Mn2C [P-31m] / r2SCAN meta-GGA / electronic DOS at the Fermi energy 0.58 per eV per atom
Ag3Cr2O8 [Cmce] / r2SCAN meta-GGA / electronic DOS at the Fermi energy 0.29 per eV per atom
Y5Zn2Sn [I4/mcm] / r2SCAN meta-GGA / electronic DOS at the Fermi energy 0.55 per eV per atom
Sr2NiCu3 [Fmmm] / r2SCAN meta-GGA / electronic DOS at the Fermi energy 0.42 per eV per atom
Mg3Ag2Al [Fd-3m] / r2SCAN meta-GGA / electronic DOS at the Fermi energy 0.28 per eV per atom
Pt3Ag [P4/mmm] / r2SCAN meta-GGA / electronic DOS at the Fermi energy 1.00 per eV per atom
NbZnAl [Amm2] / r2SCAN meta-GGA / electronic DOS at the Fermi energy 0.22 per eV per atom
Sr3PdGe3 [C2/m] / r2SCAN meta-GGA / electronic DOS at the Fermi energy 0.38 per eV per atom
Ti8Mo2Rh [C2/m] / r2SCAN meta-GGA / electronic DOS at the Fermi energy 0.98 per eV per atom
RhPd8Ag2 [C2/m] / r2SCAN meta-GGA / electronic DOS at the Fermi energy 1.00 per eV per atom
MgAg2ZnIn [P3m1] / r2SCAN meta-GGA / electronic DOS at the Fermi energy 0.25 per eV per atom
Ba2GaSi3 [Fmmm] / r2SCAN meta-GGA / electronic DOS at the Fermi energy 0.45 per eV per atom